DFT results

At the r2SCAN+rVV10 with HSE06 band edges level, P-4m2 InGaP2(100) [zincblende (110)] on P4/nmm BaHfN2(001) shows a valence offset (film less substrate) of -0.817 eV and a conduction offset (film less substrate) of -1.18 eV. At the r2SCAN+rVV10 with HSE06 band edges level, R-3 CaPtF6(11-20) deposited on Pm-3m BaSnO3(100) shows a valence offset (film less substrate) of -1.09 eV and a conduction offset (film less substrate) of 0.976 eV. According to r2SCAN+rVV10 with HSE06 band edges, F-43m ScPtSb(110) deposited on Fd-3m Si(100), fit 3 has a valence offset (film less substrate) of 0.669 eV and a conduction offset (film less substrate) of 0.331 eV. At the r2SCAN+rVV10 with HSE06 band edges level, I4/mmm Ba4As2O(001) deposited on I-42d CdGeAs2(100) shows a valence offset (film less substrate) of -0.0493 eV and a conduction offset (film less substrate) of 0.629 eV. According to r2SCAN+rVV10 with HSE06 band edges, Fm-3m MgO(100) deposited on C2/m As2Te3(100) has a valence offset (film less substrate) of -1.43 eV and a conduction offset (film less substrate) of 4.60 eV. At the r2SCAN+rVV10 with HSE06 band edges level, Fm-3m GeTe(100) deposited on P-4m2 AlInP2(100) [zincblende (110)] shows a valence offset (film less substrate) of 0.678 eV and a conduction offset (film less substrate) of -1.23 eV. According to r2SCAN+rVV10 with HSE06 band edges, Fm-3m SrO(100) deposited on Fm-3m PrN(100) (remark: 4f levels left out) has a valence offset (film less substrate) of -2.58 eV and a conduction offset (film less substrate) of 1.78 eV. At the r2SCAN+rVV10 with HSE06 band edges level, F-43m CdS(110) on I4/mmm SrO2(001) shows a valence offset (film less substrate) of 0.0638 eV and a conduction offset (film less substrate) of -2.53 eV.